DFT results

Crystal	System	Functional	Remark	Result
a single Cu adatom on Co(0001) with Ti in a quarter of its top layer	-	RPBE	the same calculation in r2SCAN+rVV10 missed its lab check on metal adatoms; the added element's arrangement is assumed	ΔE_ads from the free atom (negative = exothermic) -2.906 eV
a-In–Ga–Zn–O with cation ratio In:Ga:Zn = 3:1:2	hydroxyl's O at interstitial H (charge -1; with two electrons trapped on metals)	LAK on r²SCAN geometries	such values missed their lab check; a learned potential made the glass; most sites may ionize in a larger cell; some sites aren't minima in HSE06; some sites include a lasting rearrangement of the glass; most sites are probably less stable than at charge +1	¹⁷O C_Q magnitude (mean of 20 sites) 5.93 MHz; unsigned ¹⁷O QCC (C_Q), min. over 20 sites 4.59 MHz; ¹⁷O NMR quadrupolar coupling magnitude abs(C_Q), highest of 20 sites 7.52 MHz; 1σ scatter of absolute ¹⁷O C_Q values over 20 sites 0.66 MHz; mean absolute ¹⁷O NQCC (C_Q) for the 6 sites with a first coordination shell of 2 In and 1 Zn 5.92 MHz; mean absolute ¹⁷O NQCC (C_Q) for the 3 sites with a first coordination shell of 1 In and 1 Ga 6.95 MHz
clean TiN(100) surface	reaction MoCl5 → MoCl4* + Cl* at a full inhibitor layer of acetylacetone (enol) (bound by Hacac → C5H7O2* + ½ H2; 3.4 per nm²), 1.78 nm² supercell	optB88-vdW//r²SCAN+rVV10	not checked against measurements	transition-state level, with the zero of energy at the separated reactants -0.78 eV; change in transition-state energy due to the inhibitor (inhibited − uninhibited, most favorable site on each) 4.28 eV
a-TiO₂ with a surface OH coverage of 4.1 per nm²	reaction C6H11O* + H2 → C6H12O + H* at a full inhibitor layer of 3-hexyne (bound by hexyne + H* → C6H11*; 2.7 per nm²), 1.46 nm² supercell	r²SCAN+rVV10	one patch of a glass that a learned potential made	dTS(H–O) of the bond formed in the reaction 1.15 angstrom; dTS(H–Ti) of the bond formed in the reaction 1.87 angstrom; H-H distance at the transition state, for a bond that the reaction breaks 1.10 angstrom; O–Ti separation at the saddle point for the bond that breaks 2.10 angstrom; lower bound for the imaginary normal-mode frequency of the first-order saddle point 857 cm^-1; zero-point vibrational energy (ZPVE) correction to the transition-state energy vs separated reactants 0.11 eV
the reaction SiCl2N(C(CH3)(NCH3))(CH3)* → SiClN(C(CH3)(NCH3))(CH3)* + Cl* on Si-terminated CoSi2(111)	-	RPBE//rev-vdW-DF2	-	ETS − EIS, with the adsorbed reactant as initial state 0.56 eV
reaction Co(iPr-dad)* → Co* + iPr-dad* on Co/Si-terminated CoSi(100)	iPr-dad: 1,4-diisopropyl-1,4-diazabutadiene	harmonic transition-state theory on optB88-vdW//rev-vdW-DF2	the same calculation in rev-vdW-DF2 missed its lab check on barriers; the barrier may be too low, as DFT didn't follow the whole path; a much lower path may exist	log10 of the forward rate constant in s⁻¹ at 200 °C -5.5; log10 of the forward rate constant in s⁻¹ at 300 °C -2.2; log10 of the forward rate constant in s⁻¹ at 400 °C 0.1; common logarithm of the rate constant of the back reaction in s⁻¹ per site, at 300 °C and unit coverages 4.5
W(CO)₆(ads) on surface-fluorinated wurtzite-structure ZnO(101̄0) with 11.9 F per 100 Å²	intact molecule, surface coverage 0.75 nm^-2	ωB97M-V//r²SCAN+rVV10	not checked against measurements; the surface is metastable, as it has a lower form	adsorption energy (negative if bound) -0.75 eV
polar orthorhombic (space group No. 29) Hf₀.₅Zr₀.₅O₂ co-substituted with Y (3.12% of cation sites) and Gd (3.12% of cation sites) plus compensating O-site vacancies (1.56% of O sites)	σ = 0, Hf₁₅Zr₁₅YGdO₆₃ SQS (one configuration), homogeneous P reversal through P4_2/nmc	r²SCAN+rVV10	this method missed its lab check; real films switch at far lower fields	intrinsic coercive field from max. dE/dP along the path, forward switching 11.0 MV/cm; intrinsic switching field from the maximum slope of the energy path, backward 8.4 MV/cm